Computed values

crystal  symmetry  system  method  remark  defect formation enthalpy ΔHf [eV]
intermetallic MgFeRh4Al2  P4/mmm  neutral Mg_Al defect (site 2 of 2), vs. pure elements, 32 atoms/cell  r2SCAN  -  1.47
ruthenium copper oxide (RuCu2O5)  C2/m  neutral v_O defect (4-fold site), vs. pure elements, 32 atoms/cell  PBEsol  -  1.78
ZrNi5Si  P4/mmm  neutral Ni-on-Si antisite, 28-atom cell, from the pure elements  WC  doubtful: it includes the strain energy of another functional's geometry  2.61
ordered Hf0.25Ti0.75O2  Cm  neutral v_Ti defect (site 1 of 3), vs. pure elements, 36 atoms/cell  r2SCAN  -  16.57
Au14AgAl  P4/mmm  neutral Au vacancy (site 3 of 5), 32-atom cell, from the pure elements  SevenNet-0 (machine-learned potential)  -  0.28
intermetallic TiRhCu4  F-43m  neutral v_Ti defect, vs. pure elements, 24 atoms/cell  r2SCAN  -  3.58
intermetallic Zr3Pd5  P4/mmm  neutral v_Pd defect (site 1 of 3), 32-atom simulation cell, Zr-rich chemical potentials  PBEsol  -  1.35
MnFe6CoB4  Cmm2  neutral Co-on-Fe antisite (next to 4 B, 1 Co, 7 Fe and 3 Mn), 36-atom cell, from the pure elements  PBEsol  -  0.06